DFT results

[hybrid DFT (HSE06)] Mo4IrCoSi2 in P-4m2: density of states within about 0.2 eV of the Fermi level = 0.298 states/eV per atom, spin polarisation near the Fermi level = 72.01 %, largest spin moment on one atom = 1.783 μB
[r2SCAN+D3(BJ)] orthorhombic CBrN in Imm2: theoretical band gap = 5.26 eV
[DFT (PBEsol)] trigonal Li2MoF6 in P312: theoretical band gap = 0.00 eV
[vdW-DF3-opt2] trigonal HfSnPtTe6 in P3m1: volume = 29.3 Å³/atom
[PET-MAD-S 1.6 (machine-learned potential)] Ag2ZnGa2S5 in Cm: shear modulus (Hill average) = 22.05 GPa, Young's modulus (Hill average) = 59.38 GPa, Poisson's ratio (Hill average) = 0.347, longitudinal speed of sound in a polycrystal = 4.535 km/s, transverse speed of sound in a polycrystal = 2.197 km/s, elastic Debye temperature = 265.9 K
[r2SCAN+SOC] cubic Co3Si in Pm-3m: magnetic moment = 1.12 μB/atom
[DFT-LDA] orthorhombic Ti2WMoS8 in Imm2: density of states within about 0.4 eV of the Fermi level = 0.278 states/eV per atom
[r2SCAN+rVV10] monoclinic PbAs in C2/m: formation energy = -0.01 eV/atom
[PBEsol+DMFT] tetragonal TiW2Al5 in P4/mmm, uniaxially strained by -0.5% along [110]: largest lasting moment of a d shell in the paramagnet = 0.177 μB, largest instantaneous moment of a d shell = 1.582 μB, mass enhancement of the quasiparticles = 1.060
[SevenNet-l3i5 (machine-learned potential)] Li3NpO4 in Fmmm: lowest optical phonon at the zone centre (negative if imaginary) = 77.36 cm⁻¹
[SCAN+rVV10] tetragonal Ir4HgGa3 in P4/mmm (remark: doubtful: it includes the strain energy of another functional's geometry): formation energy = -0.06 eV/atom
[DFT (r2SCAN)] monoclinic Pb3Mg2Sn3S8 in Cm (remark: doubtful: it includes the strain energy of another functional's geometry): formation energy = -0.76 eV/atom
[MACE-MPA-0 (machine-learned potential)] tetragonal Na2CdSnSe4 in I-4 (remark: doubtful: it relaxed to a cell whose proportions differ from the given one's by over 8%): formation energy = -0.76 eV/atom
[DFT (r2SCAN)] FePd2Rh in I-4m2 (remark: doubtful): volume = 14.1 Å³/atom
[rVV10] monoclinic ScOI in C2/m: volume = 22.7 Å³/atom
[DFT (PBEsol)] tetragonal BaHfPb2O6 in P4mm: formation energy = -2.21 eV/atom